First-principles data

crystal & symmetry & system & method & remark & result \\
\hline
MgFePdPt & Pmma, #51 & Pmma order with 100% unlike pairs & PBEsol+DMFT & - & largest lasting moment of a d shell in the paramagnet 2.840 μB; largest instantaneous moment of a d shell 2.951 μB \\
Ni2SSe2 & R-3m, #166 & at 3 GPa & LDA & - & volume 14.9 Å³ per atom \\
Cu2AlIn5P4S4 & I-42m, #121 & - & PBEsol & doubtful: the gap is so narrow that the bands may be inverted & hole mass (harmonic mean over directions) 0.218 m_e \\
HfW2O8 & P-3m1 & -2% biaxial strain in the (0001) plane & rev-vdW-DF2 & - & volume 16.4 Å³ per atom \\
TaWFe2Co8 & P-4m2, #115 & - & r2SCAN & - & density of states within about 0.4 eV of the Fermi level 1.073 states/eV per atom; spin polarisation near the Fermi level -51.52 %; largest spin moment on one atom 2.969 μB \\
TaV2Cr4Mo & Pmmm, #47 & - & r2SCAN & - & bulk modulus 239 GPa \\
IrPtNi3Al5 & P4mm & - & SevenNet-l3i5 (machine-learned potential) & - & lowest optical phonon at the zone centre (negative if imaginary) 29.79 cm⁻¹ \\
ZrTaPt8 & Cmmm, #65 & - & PBEsol & - & formation energy -0.37 eV per atom \\
Hf6CoTe2 & P-62m & - & LDA & - & formation energy -0.51 eV per atom \\
SnSb2O6 & C2/c, #15 & -2.4% biaxial strain in the (001) plane & HSE06 & - & calculated band gap 0.51 eV \\
MgCd2HgSTe3 & Pm, #6 & - & r2SCAN & - & density 5.552 g/cm³; mean distance to the nearest neighbour 2.674 Å; lattice constant a 7.752 Å; lattice constant b 4.530 Å; lattice constant c 7.776 Å; β of the conventional cell 108.8 ° \\
LiGaSe2 & I-42d, #122 & - & PET-MAD-S 1.6+D3(BJ) (machine-learned potential) & - & shear modulus (Hill average) 19.00 GPa; Young's modulus (Hill average) 49.15 GPa; elastic constant C11 55.16 GPa; elastic constant C12 27.08 GPa; elastic constant C13 34.18 GPa; elastic constant C33 56.92 GPa \\
Ag2MgSnS4 & I-42m & - & PET-OMat-S (machine-learned potential) & - & formation energy -0.55 eV per atom \\
InAl3SbAs3 & P3m1, #156 & - & PBEsol & - & lowest optical phonon at the zone centre (negative if imaginary) 37.18 cm⁻¹ \\
Mo4Ru6CoNi & Cm & +1.5% uniaxial strain along [001], other dimensions held & PBEsol & - & density of states within about 0.4 eV of the Fermi level 1.051 states/eV per atom; energy relative to the unstrained cell 4.236 meV/atom; uniaxial stress, positive in tension 6.573 GPa \\
HfNb3N2 & P4mm & - & PET-OMat-S (machine-learned potential) & - & formation energy -0.93 eV per atom \\